DFT results

Ba2InSnP (space group P21/m); SevenNet-0 (machine-learned potential); lowest zone-centre optic mode frequency (negative when imaginary) 36.51 1/cm
LaPdZn (space group Pnma), ε_[001] = +1%, uniaxial; HSE12s; computed band gap 0.00 eV